Computed values

Task: estimate the r2SCAN meta-GGA result for W at the Σ13 (431) symmetric tilt grain boundary about [-111] in fcc Cu (most stable site, one solute atom per 0.98 nm²).
Answer: distance from the W solute to the nearest Cu atom 2.54 Å, Q_Bader(W solute) 0.63 e, μ_Hirshfeld(W solute) 0.00 Bohr magnetons and Voronoi cell volume of the W solute 14.0 Å^3